Computed values

Crystal & Symmetry & Theory & Result \\
\hline
Cu$_{2}$AsS$_{4}$ & I$\bar{4}$2m, no. 121 & DFT-r2SCAN & calculated E$_{g}$ 0.00 eV \\
K$_{8}$H$_{3}$Br$_{4}$Cl & R$\bar{3}$m, no. 166 & r2SCAN + SOC & spin splitting ΔE$_{VB}$ 0.00 meV; k-linear spin-splitting coefficient of the valence band 0.00 eV Å; conduction-electron spin splitting 0.00 meV; spin-splitting parameter α of the conduction band 0.00 eV Å \\